{"formula": "Hf6BGe2", "sg": "P31m", "xc": "MS0", "electronic DOS in a window of about ±0.4 eV centered on the Fermi energy [states/eV per atom]": 0.664}
{"formula": "Ta2Ni3Zn", "sg": "P63/mmc", "xc": "DFT-PBEsol", "minimum optical phonon frequency ω_min at the Γ point (imaginary modes negative) [cm^-1]": 58.84}
{"formula": "V3Mo2", "sg": "R-3m", "case": "(11-20)-oriented surface, film thickness 8.5 Å", "xc": "DFT-r2SCAN", "WF [eV]": 4.66}
{"formula": "Zr3In", "sg": "P63/mmc", "case": "Tl atom occupying an In lattice site (site 2 of 2), site fraction 1/8", "xc": "SOGGA11", "electronic DOS in a window of about ±0.4 eV centered on the Fermi energy [states/eV per atom]": 0.971}
{"formula": "HgZn2Se2Te", "sg": "P3m1", "xc": "DFT-HSE06", "formation energy per atom [eV atom⁻¹]": -0.60}
{"formula": "CdCoC2O6", "sg": "R-3", "case": "neutral O vacancy, calculated in a cell of 40 atoms", "xc": "DFT-PBEsol", "total spin magnetic moment of the cell [Bohr magnetons]": 12, "maximum site-projected spin moment [Bohr magnetons]": 2.556}
{"formula": "TiNbCo8Al2", "sg": "P3m1", "case": "neutral Al on the Co site (site 4 of 4), vs. pure elements, 36 atoms/cell", "xc": "DFT-r2SCAN", "remark": "doubtful", "E_f [eV]": -0.53}
{"formula": "Mn5Co", "sg": "Cmmm", "case": "(100) surface, 7.0 Å film", "xc": "DFT-PBEsol", "remark": "doubtful", "WF [eV]": 4.47}
{"formula": "PtCu5Zn6", "sg": "Immm", "case": "(001)-oriented surface, film thickness 5.7 Å", "xc": "SG4", "electronic DOS in a window of about ±0.2 eV centered on the Fermi energy [states/eV per atom]": 0.335}
{"formula": "ordered GaTe0.5S0.5", "sg": "P63mc", "case": "two-dimensional crystal, 4-layer", "xc": "HSE06+D3(BJ)", "computed smallest direct gap [eV]": 0.292}
{"formula": "In2GaP2As", "sg": "Cm", "case": "(010) surface, 10.2 Å film", "xc": "PET-OMAD-S+D3(BJ) (machine-learned potential)", "surface formation energy [J m⁻²]": 0.92}
{"formula": "Y2Te3", "sg": "Fddd", "case": "(001)-oriented surface, film thickness 12.9 Å", "xc": "DFT-r2SCAN", "electron affinity (EA) [eV]": 3.80}
{"formula": "ordered AlAs0.25P0.25Sb0.5", "sg": "C2", "xc": "rSCAN", "orientationally averaged effective hole mass (harmonic average) [m₀]": 0.297}
{"formula": "Zr4FeAg", "case": "(110)-oriented film, thickness ≈ 9 Å, Hf substituted for the outermost Zr", "xc": "DFT-r2SCAN", "WF [eV]": 3.34}
{"formula": "CaCuIn2", "sg": "Cmcm", "case": "(010)-oriented surface, film thickness 5.3 Å", "xc": "DFT-r2SCAN", "surface formation energy [J m⁻²]": 0.73}
{"formula": "In3Al6BC2", "sg": "C2/m", "xc": "DFT-PBEsol", "electronic DOS in a window of about ±0.4 eV centered on the Fermi energy [states/eV per atom]": 0.246}
{"formula": "Ta3Au2", "sg": "I4/mmm", "xc": "DFT-PBEsol", "remark": "without LO-TO splitting", "highest phonon wavenumber at q = 0 (without LO–TO splitting) [cm^-1]": 183}
{"formula": "HfPtSe3Te", "sg": "P1", "xc": "optB88-vdW", "electronic DOS in a window of about ±0.4 eV centered on the Fermi energy [states/eV per atom]": 0.255}
{"formula": "Zr2BiO2", "sg": "I4/mmm", "xc": "DFT-r2SCAN", "formation energy per atom [eV atom⁻¹]": -2.41}
{"formula": "Ta3TeI7", "sg": "P63mc", "case": "two-dimensional crystal, 1 ML", "xc": "HISS+SOC", "me* [m₀]": 1.51}
{"formula": "H4FeNBr3", "sg": "P63", "case": "S atom occupying a N lattice site, site fraction 1/4", "xc": "DFT-HSE06", "computed energy gap between occupied and unoccupied states [eV]": 1.136, "total spin magnetic moment of the cell [Bohr magnetons]": 15, "maximum site-projected spin moment [Bohr magnetons]": 3.541}
{"formula": "ordered IrGa0.2Al0.8", "sg": "P4/mmm", "case": "neutral Al vacancy (site 2 of 2), vs. pure elements, 40 atoms/cell", "xc": "MACE-MPA-0 (machine-learned potential)", "E_f [eV]": 2.55}
{"formula": "Au4In2SnSb", "sg": "Pmm2", "xc": "DFT-HSE06", "electronic DOS in a window of about ±0.4 eV centered on the Fermi energy [states/eV per atom]": 0.336}
{"formula": "MgAgP", "sg": "F-43m", "case": "neutral P on the Mg site, calculated in a cell of 24 atoms", "xc": "SOGGA11", "remark": "doubtful", "total spin magnetic moment of the cell [Bohr magnetons]": 0.406, "maximum site-projected spin moment [Bohr magnetons]": 0.100}